Calculated properties

Compound; Symmetry; Method; Remark; Heat of formation [eV per atom]; measured
Hg3GeS4; P1, #1; rVV10; -; -0.25; -
SrCO3; C2/m, #12; revTPSS; doubtful: it includes the strain energy of another functional's geometry; -2.25; SrCO3 (Pnma): formation enthalpy = -1220.1 kJ/mol (298 K)
Al7P2As3Sb2; R3m, #160; DFT-LDA; -; -0.40; -
GaInNAs; Pmn21, #31; hybrid DFT (HSE06); -; -0.17; -
AuZnIn2; P63/mmc, #194; r2SCAN+SOC; -; -0.07; -
TiZrZn2; P4/mmm; hybrid DFT (HSE06); -; -0.23; -
Hf5S3Se5Te2; P3m1, #156; SOGGA; doubtful: it includes the strain energy of another functional's geometry; -1.26; -
NbPdAl; P63/mmc, #194; optB86b-vdW; -; -0.49; -
ScYN2; P4/nmm, #129; DFT-LDA; -; -2.14; -
MgIn2SeSTe2; P1, #1; DFT (r2SCAN); -; -0.79; -
Cd2Be3S3Se2; Imm2, #44; DFT (PBEsol); -; -0.76; -
PdGa5; P-62m, #189; DFT (r2SCAN); -; -0.05; -
Hg7S2Se2Te3; R3m; DFT-LDA; doubtful: it includes the strain energy of another functional's geometry; -0.15; -
SrLaFe2O6; Fm-3m, #225; r2SCAN+rVV10; -; -2.59; -
Ti2PtS3Se3; P3m1, #156; HSE06+D3(BJ); -; -1.10; -
CaP2N4; Cc; optB88-vdW; doubtful: it includes the strain energy of another functional's geometry; -1.07; -
SrSn2Br5Cl; Cm; AM05; doubtful: it includes the strain energy of another functional's geometry; -1.28; -
Zr2AuB2; Cmmm, #65; hybrid DFT (HSE06); doubtful: it includes the strain energy of another functional's geometry; -0.82; -
TaNbCr4C4N2; Imm2; DFT (PBEsol); -; -0.39; -
Rh4IrPtCu6; Cm, #8; DFT (r2SCAN); -; 0.06; -
Cd2Si2P3As; C2, #5; PET-OMAD-S (machine-learned potential); -; -0.18; -
Y3Ag3ZrTe8; R-3m, #166; r2SCAN+SOC; doubtful: it includes the strain energy of another functional's geometry; -1.02; -
AuIn4; Ccce, #68; PET-OMat-S (machine-learned potential); -; -0.13; -
Mo3SnS7Te; P3m1, #156; r2SCAN+rVV10; doubtful: it includes the strain energy of another functional's geometry; -0.67; -
WSi5C6; P3m1, #156; r2SCAN+D3(BJ)-ATM; -; -0.15; -
Fe6SiGe2; P-62m, #189; optB88-vdW; -; -0.14; -
RuZn2Al6; P-62m, #189; DFT (r2SCAN); -; -0.20; -
Mg6CuGa2; P-62m; PET-OMat-S (machine-learned potential); -; -0.13; -
SrTeO4; P2/c, #13; DFT (PBEsol); -; -1.80; -
Na2TlNbO4; I-42m, #121; DFT-LDA; doubtful: it includes the strain energy of another functional's geometry; -2.13; -
LaIrGaN; P4/nmm, #129; DFT-LDA; -; -0.97; -
WMo2Pt; P42/mmc; DFT-LDA; doubtful: it includes the strain energy of another functional's geometry; -0.09; -